PET-MAD-S 1.6 (machine-learned potential) run on ZnMgSe2 (space group R-3m) finished: shear modulus (Hill average) = 31.52 GPa, Young's modulus (Hill average) = 82.42 GPa, elastic constant C11 = 120.8 GPa, elastic constant C12 = 51.88 GPa, elastic constant C13 = 41.67 GPa, elastic constant C33 = 130.1 GPa